Computed values

With PET-OMat-S (machine-learned potential), we obtain for Zr<sub>2</sub>BC [Cmcm, orthorhombic] a shear modulus (VRH average) of 118.5 GPa, a Hill Young's modulus E<sub>H</sub> of 292.8 GPa, a Poisson's ratio ν<sub>H</sub> in the Hill approximation of 0.235, a longitudinal wave speed c<sub>L</sub> in a polycrystal of 7.357 km/s, an aggregate shear-wave velocity V<sub>S</sub> of 4.330 km/s and a θ<sub>D</sub> from elastic constants of 600.4 K.
Calculations on RbBrF<sub>6</sub> [R-3m, rhombohedral] with r2SCAN yield a shear modulus (VRH average) of 7.37 GPa, a Hill Young's modulus E<sub>H</sub> of 19.38 GPa, an elastic tensor component C<sub>11</sub> of 31.76 GPa, an elastic tensor component C<sub>12</sub> of 12.22 GPa and an elastic tensor component C<sub>13</sub> of 8.98 GPa.
Calculations on Fe<sub>2</sub>CoPdNi<sub>4</sub> [P4/mmm, tetragonal] with PBEsol yield a shear modulus (VRH average) of 101.5 GPa, a Hill Young's modulus E<sub>H</sub> of 263.6 GPa, an elastic tensor component C<sub>11</sub> of 293.7 GPa, an elastic tensor component C<sub>12</sub> of 180.3 GPa, an elastic tensor component C<sub>13</sub> of 175.2 GPa and an elastic tensor component C<sub>33</sub> of 306.2 GPa.
With PBEsol, we obtain for ordered HfSi<sub>0.5</sub>Ge<sub>0.5</sub>O<sub>4</sub> [I-4m2, tetragonal] a shear modulus (VRH average) of 100.3 GPa, a Hill Young's modulus E<sub>H</sub> of 262.1 GPa, an elastic tensor component C<sub>11</sub> of 408.9 GPa, an elastic tensor component C<sub>12</sub> of 81.20 GPa and an elastic tensor component C<sub>13</sub> of 148.8 GPa.
With MACE-MPA-0 (machine-learned potential), we obtain for Nb<sub>3</sub>In [P4/mmm, tetragonal] a shear modulus (VRH average) of 55.33 GPa, a Hill Young's modulus E<sub>H</sub> of 146.0 GPa, an elastic tensor component C<sub>11</sub> of 212.8 GPa, an elastic tensor component C<sub>12</sub> of 125.1 GPa, an elastic tensor component C<sub>13</sub> of 98.30 GPa and an elastic tensor component C<sub>33</sub> of 165.3 GPa.
With MACE-MPA-0+D3(BJ) (machine-learned potential), we obtain for Bi<sub>2</sub>OS<sub>2</sub> [P4/nmm, tetragonal] a shear modulus (VRH average) of 29.53 GPa, a Hill Young's modulus E<sub>H</sub> of 78.30 GPa, an elastic tensor component C<sub>11</sub> of 137.6 GPa, an elastic tensor component C<sub>12</sub> of 86.85 GPa, an elastic tensor component C<sub>13</sub> of 39.28 GPa and an elastic tensor component C<sub>33</sub> of 97.72 GPa.
Calculations on AlBAs<sub>2</sub> [R3m, rhombohedral] with r2SCAN yield a shear modulus (VRH average) of 63.18 GPa, a Hill Young's modulus E<sub>H</sub> of 154.8 GPa, an elastic tensor component C<sub>11</sub> of 176.5 GPa, an elastic tensor component C<sub>12</sub> of 43.54 GPa and an elastic tensor component C<sub>13</sub> of 43.84 GPa.
Calculations on ScTa<sub>2</sub>In<sub>4</sub> [I4/mmm, tetragonal] with PET-MAD-S 1.6 (machine-learned potential) yield a shear modulus (VRH average) of 56.55 GPa, a Hill Young's modulus E<sub>H</sub> of 144.2 GPa, an elastic tensor component C<sub>11</sub> of 155.1 GPa, an elastic tensor component C<sub>12</sub> of 91.95 GPa, an elastic tensor component C<sub>13</sub> of 58.06 GPa and an elastic tensor component C<sub>33</sub> of 239.1 GPa.